First-principles data

We ran r2SCAN+D3(BJ)-ATM on the (001) surface of LaVO4 [I41/a] (11.9 Å film) and found that its calculated smallest direct gap is 3.358 eV. We ran PBEsol on SnGe2Se2Te [Cmc21, #36] and found that its calculated smallest direct gap is 0.333 eV. We ran HSE06 on the (11-20) face of HgAsP [R3m, #160] (film 5.2 angstroms in thickness) and found that its calculated smallest direct gap is 1.642 eV. We ran r2SCAN+D4 on InGa3Se3S [Pm, #6] and found that its calculated smallest direct gap is 1.278 eV. When the (11-20) face of BeCdSSe [P3m1, #156] (film 17.1 angstroms in thickness) is calculated with HSE06, the calculated smallest direct gap is 2.316 eV. When the (100) surface of Cs2SnCl2At2 [I4/mmm] (11.1 Å film) is calculated with HSE06, the calculated smallest direct gap is 2.680 eV. We ran vdW-DF-cx on LiMgH3 [R-3, #148] and found that its calculated smallest direct gap is 4.263 eV. We ran r2SCAN+D3(BJ)-ATM on the (10-11) face of RaAs2O6 [P-31m, #162] (film 10.4 angstroms in thickness) and found that its calculated smallest direct gap is 3.658 eV. We ran vdW-DF2 on an atomically thin sheet of InSiTe3 [P-31m, #162] (layer number N = 1) and found that its calculated smallest direct gap is 0.648 eV. We ran HISS on the (100) surface of BeZnGe2As4 [I-42m] (11.1 Å film) and found that its calculated smallest direct gap is 0.188 eV. We ran r2SCAN+SOC on the (0001) surface of In2Te [P-3m1] (5.5 Å film) and found that its calculated smallest direct gap is 1.478 eV. When the (010) surface of Cs2AgVS4 [Fddd] (7.0 Å film) is calculated with HSE06, the calculated smallest direct gap is 2.555 eV. We ran HSE12s on MgBi2F12 [P-1] and found that its calculated smallest direct gap is 5.321 eV. When the (10-11) surface of YScO3 [R-3] (4.5 Å film) is calculated with HSE06, the calculated smallest direct gap is 4.026 eV. When the (010) face of Ba2HgAsSb [P21/m, #11] (film 14.1 angstroms in thickness) is calculated with HSE12s, the calculated smallest direct gap is 1.286 eV. We ran HSEsol on the (10-10) surface of BaO [P63/mmc] (15.6 Å film) and found that its calculated smallest direct gap is 2.825 eV. As measured, bulk BaO (NaCl type, Fm-3m) has a smallest direct gap of 3.98 eV (single crystal, 2 K, direct gap at X point). When ordered GaSe0.75S0.25 [Cm, #8] is calculated with r2SCAN+D3(BJ), the calculated smallest direct gap is 1.589 eV. When an atomically thin sheet of Sn2Mo2S5Se3 [Cm, #8] (layer count 2) is calculated with r2SCAN+D3(BJ)-ATM, the calculated smallest direct gap is 0.255 eV. When HfSn2S6 [P-31m, #162] is calculated with HSE06+D3, the calculated smallest direct gap is 1.829 eV. When the (100) face of barite (barium sulfate) (film 13.3 angstroms in thickness) is calculated with vdW-DF3-opt1, the calculated smallest direct gap is 4.317 eV. When Pb4SnS4Se [Imm2, #44] is calculated with r2SCAN+rVV10+SOC (remark: doubtful: the gap is so narrow that the bands may be crossed or inverted), the calculated smallest direct gap is 0.055 eV. When Pb2CdSSe2 [I4mm, #107] is calculated with r2SCAN+SOC (remark: doubtful: the gap is so narrow that the bands may be crossed or inverted), the calculated smallest direct gap is 0.654 eV. We ran r2SCAN+D3(BJ) on an atomically thin sheet of RaGa2Br6 [R3, #146] (layer count 4) and found that its calculated smallest direct gap is 3.542 eV. We ran HSE06 on the (010) face of MgLu2TiO6 [P21/c, #14] (film 11.1 angstroms in thickness) and found that its calculated smallest direct gap is 4.865 eV. We ran HSE06 on the (100) face of Fr2AsOF5 [I4mm, #107] (film 9.5 angstroms in thickness) and found that its calculated smallest direct gap is 5.019 eV. We ran SCAN+rVV10 on In2AlPAs2 [I-4m2, #119] and found that its calculated smallest direct gap is 0.969 eV. When the (10-10) face of SrSn2Se3 [P-3m1, #164] (film 11.1 angstroms in thickness) is calculated with r²SCAN, the calculated smallest direct gap is 0.743 eV. We ran HSE06+D3 on ordered SnSe1.5Te0.5 [Pm, #6] and found that its calculated smallest direct gap is 0.670 eV. We ran HSE06 on the (100) surface of HgZn2Te3 [I-4m2] (6.6 Å film) and found that its calculated smallest direct gap is 2.017 eV.